Computed values

r2SCAN with HSE06 band edges run on film of NiB on c-BN (110) (remark: this method failed its lab check) finished: n-SBH = 2.89 eV, p-SBH = 2.89 eV
r2SCAN with HSE06 band edges run on film of Mg2Y on Cd2SeTe (001) (remark: this method failed its lab check) finished: n-SBH = -0.08 eV, p-SBH = 1.17 eV
r2SCAN+rVV10 with HSE06 band edges run on Au(001) on YF3(111) (β-YF3 structure) finished: n-SBH = 4.86 eV
r2SCAN+rVV10 with HSE06 band edges run on CoSi (110)/t-HfO2 (100) (remark: this method failed a lab check: a barrier's change between two metals on one substrate) finished: n-SBH = 1.99 eV, p-SBH = 4.32 eV
r2SCAN+rVV10 with HSE06 band edges run on CuPd (110) on top of corundum-type Al2O3 (01−12) finished: n-SBH = 4.45 eV
HSE06 run on (111)-oriented TiSi contact on (001)-oriented silicon, with tin substituted for silicon at the interface, 1.12×10¹⁴ per cm² (remark: an idealized interface; the same calculation in r2SCAN failed its lab check) finished: n-type Schottky barrier height = 0.51 eV, SBH for holes = 0.64 eV
r2SCAN with HSE06 band edges run on PdCu on InAs(110) (remark: this method failed its lab check) finished: n-SBH = -0.40 eV, p-SBH = 0.65 eV
r2SCAN+rVV10 with HSE06 band edges run on Ru (0001)/CdTe (110) (remark: this method failed a lab check: a barrier's change between two metals on one substrate) finished: n-SBH = -0.15 eV, p-SBH = 1.44 eV